First-principles data

Within PET-OMAD-S+D3(BJ) (machine-learned potential), ordered In₀.₅Ga₀.₅Se in R3m is found to have a modulus of rigidity (Hill average) of 19.96 GPa, a Hill-averaged Young's modulus of 50.47 GPa, a C11 of 79.86 GPa, a C12 of 28.30 GPa, a C13 of 16.23 GPa and a C33 of 51.21 GPa. Within PBE, Ag2ReTcO8 in I-4 is found to have a modulus of rigidity (Hill average) of 4.45 GPa, a Hill-averaged Young's modulus of 12.71 GPa, a highest phonon frequency at q = 0 for the cell used in the calculation of 928.3 cm^-1, a ΔH_mix relative to AgTcO₄ (I41/a) and AgReO₄ (I41/a) of 0.109 meV/atom, a Poisson's ratio from the Hill-averaged bulk and shear moduli of 0.428 and a polycrystalline P-wave velocity of 2.452 km/s. In₂S₃ in R3̄c was studied in MACE-MPA-0 (machine-learned potential), where its modulus of rigidity (Hill average) equals 22.40 GPa, its Hill-averaged Young's modulus equals 61.28 GPa, its C11 equals 118.7 GPa, its C12 equals 72.35 GPa, its C13 equals 51.80 GPa and its C33 equals 109.6 GPa. Within SevenNet-0 (machine-learned potential), BaSrZr2O6 in Fm-3m is found to have a modulus of rigidity (Hill average) of 87.36 GPa, a Hill-averaged Young's modulus of 220.6 GPa, a C11 of 298.2 GPa, a C12 of 83.29 GPa, a C44 of 76.03 GPa and a highest phonon frequency at q = 0 for the cell used in the calculation of 804.2 cm^-1. Ir2GeSi in P21 was studied in PBE, where its modulus of rigidity (Hill average) equals 65.48 GPa and its Hill-averaged Young's modulus equals 179.1 GPa. Within SevenNet-l3i5 (machine-learned potential), Ge9Sn2C in Cm is found to have a modulus of rigidity (Hill average) of 21.08 GPa, a Hill-averaged Young's modulus of 57.01 GPa and a highest phonon frequency at q = 0 for the cell used in the calculation of 514.4 cm^-1. Hf₄Zr₂C₃N₃ in C2/m was studied in MACE-MPA-0 (machine-learned potential), where its modulus of rigidity (Hill average) equals 138.0 GPa, its Hill-averaged Young's modulus equals 351.3 GPa, its highest phonon frequency at q = 0 for the cell used in the calculation equals 640.4 cm^-1 and its ΔH_mix relative to Zr₂CN (C2/m) and Hf₂CN (C2/m) equals -2.976 meV/atom. Within PET-OMat-S (machine-learned potential), Rh2CoNiTi4 in P4/mmm is found to have a modulus of rigidity (Hill average) of 26.37 GPa, a Hill-averaged Young's modulus of 75.19 GPa, a C11 of 181.3 GPa, a C12 of 175.2 GPa, a C13 of 147.3 GPa and a C33 of 210.3 GPa.